{"compound": "ordered Hf₀.₇₅Zr₀.₂₅O₂", "space_group": "P1̄", "method": "r²SCAN", "clamped-ion dielectric permittivity ε(∞)": 4.62, "frequency of the lowest-lying optic mode at the zone centre [cm^-1]": 88, "maximum phonon frequency ω_max at Γ (with NAC) [cm^-1]": 806}